reaction MoCp(CO)(NO)* → Mo(CO)(NO)* + (Cp)* on Mo(110) by r2SCAN+rVV10//rev-vdW-DF2 (remark: the same calculation in rev-vdW-DF2 missed its lab check; a much lower path may exist; an earlier saddle may be higher; no saddle, and the path may rise further) -> forward barrier on the proposed reaction coordinate, measured from the adsorbed reactant 2.11 eV